DFT results

Compound & Space group & Method & Volume per atom [A^3/atom] \\
\hline
NaLiC12 & P-6m2 & r2SCAN & 9.3 \\
trigonal ordered Ba$_{0.5}$Sr$_{0.5}$Cu$_6$O$_4$ & P3$_1$21, No. 152 & r2SCAN+U & 15.4 \\
CrB-type ThPt & - & r2SCAN & 24.7 \\
monoclinic ThHfO$_4$ & P2$_1$/c, No. 14 & HSE06 & 13.5 \\
rhombohedral FeCrO$_2$(OH)$_2$ & R3m, No. 160 & r2SCAN+rVV10 & 8.9 \\
orthorhombic Sc$_2$Sn$_3$TeO$_{12}$ & Cmmm, No. 65 & r2SCAN & 12.0 \\
rhombohedral Dy$_6$WO$_{12}$ & R$\bar{3}$, No. 148 & r2SCAN & 13.4 \\
monoclinic Zn$_2$AlTaN$_4$ & Pm, No. 6 & HSE06 & 10.8 \\
monoclinic HfTi$_2$Nb$_4$Mo & C2/m, No. 12 & r2SCAN & 17.9 \\
Mg5CdS6 & C2/m & r2SCAN & 18.1 \\
orthorhombic GePS & Pnma, No. 62 & r2SCAN & 22.9 \\
orthorhombic Re$_2$RuB & Cmcm, No. 63 & r2SCAN & 12.1 \\